Simulation summary

compound; system; functional; remark; vertical level position in the gap measured from EV, charge change +1 to +2 [eV]; vertical transition level (+1 → +2), depth below the conduction band minimum [eV]
amorphous La2O3; interstitial Cu, mean over sites; hybrid DFT (HSE06); "this method missed its lab check; a learned potential made the glass; often inside a band"; 0.13; 4.57